Computed values

## Bi2WO6 (bismuth tungstate) (Aea2, No. 41)
DFT-r2SCAN results
ρ: 9.23 g/cm3
E_hull (compound itself excluded from the hull): -46 meV per atom
cohesive energy: 5.13 eV atom⁻¹
measured: Bi2WO6 (Pca21): density = 9.5 g/cm³

## Cu2HoSi2 (I4/mmm, No. 139)
DFT-r2SCAN results
ρ: 7.52 g/cm3
E_hull (compound itself excluded from the hull): -112 meV per atom
N(EF): 0.22 per eV per atom

## As2Rh2Sr (P21/c, No. 14)
DFT-r2SCAN results
ρ: 7.28 g/cm3
E_hull (compound itself excluded from the hull): -25 meV per atom
cohesive energy: 4.58 eV atom⁻¹
N(EF): 0.32 per eV per atom

## BCeCo4 (P6/mmm, No. 191)
DFT-PBE results
ρ: 8.62 g/cm3
E_hull (compound itself excluded from the hull): 19 meV per atom
cohesive energy: 5.43 eV atom⁻¹
N(EF): 1.33 per eV per atom

## Na3YCl6 (sodium yttrium chloride) (Fm-3m, No. 225)
r2SCAN+rVV10 results
ρ: 2.16 g/cm3
E_hull (compound itself excluded from the hull): 171 meV per atom
cohesive energy: 3.76 eV atom⁻¹

## LiAlO2 (lithium aluminum oxide) (P63mc, No. 186)
DFT-PBE results
ρ: 3.29 g/cm3
E_hull (compound itself excluded from the hull): 39 meV per atom
cohesive energy: 5.50 eV atom⁻¹
measured: LiAlO2 (γ, P41212): density = 2.55 g/cm³

## AsNaSe2 (C2/c, No. 15)
DFT-r2SCAN results
ρ: 4.13 g/cm3
E_hull (compound itself excluded from the hull): 13 meV per atom
cohesive energy: 2.89 eV atom⁻¹

## Hf3In (Pm-3n)
DFT-r2SCAN results
ρ: 12.47 g/cm3
cohesive energy: 5.52 eV atom⁻¹
N(EF): 0.728 per eV per atom